Computed values

r2SCAN predicts that Sc5AgIn4 (P4/mmm) has an electrons per atom (filled shells, Sc 3d) of 1.9, a band centre from the Fermi level (filled shells, Sc 3d) of -1.53 eV, an electrons per atom (filled shells, Ag 4d) of 9.7, a band centre from the Fermi level (filled shells, Ag 4d) of -5.38 eV, an electrons per atom (filled shells, In 5s) of 1.2 and a band centre from the Fermi level (filled shells, In 5s) of -5.94 eV. r2SCAN+U+rVV10 predicts that CuRe2O8 (cupric perrhenate) (P-1, #2) has a quadrupole coupling size (Re) of 167 MHz and a highest NQR line (Re) of 45.8 MHz. r2SCAN predicts that Eu2AlH7 (C2/c, #15) has an electrons per atom (filled shells, Eu 5d) of 1.4, a band centre from the valence band top (filled shells, Eu 5d) of -4.80 eV, an electrons per atom (filled shells, Eu 4f) of 6.9, a band centre from the valence band top (filled shells, Eu 4f) of -0.29 eV, an electrons per atom (filled shells, Al 3p) of 1.8 and a band centre from the valence band top (filled shells, Al 3p) of -5.79 eV. r2SCAN shifted to the HSE06 gap predicts that Li4Sc3InS8 (R-3m, #166) has a refractive index at 589 nm (across c) of 2.74 and a refractive index at 589 nm (along c) of 2.52.